Calculated properties

r²SCAN with HSE06 band edges gives Ce$_{Sn}$ in zinc tin oxide (Zn$_{2}$SnO$_{4}$) (P4$_{1}$22) (dopant-favourable growth limit, (Δμ_Ce, Δμ_Sn) = (-5.6, -0.04) eV with respect to the elements) (remark: not checked against measurements) an E$_{f}$(q = 0, E$_{F}$ = E$_{VBM}$) of 1.71 eV and a defect formation energy at mid-gap of 1.71 eV.